Computed values

1. orthorhombic TaMoRuIr$_5$ in Pmm2: BLYP (remark: doubtful: it includes the strain energy of another functional's geometry) formation enthalpy -0.4 eV/atom
2. SrBaHf2O6 in #123: r2SCAN formation enthalpy -3.7 eV/atom
3. monoclinic Mg$_3$CdHf$_4$Pd$_6$ in Pm: PBEsol formation enthalpy -0.5 eV/atom
4. tetragonal Cd$_2$SnS$_2$Te in I4/mmm: LDA (remark: doubtful: it includes the strain energy of another functional's geometry) formation enthalpy -0.4 eV/atom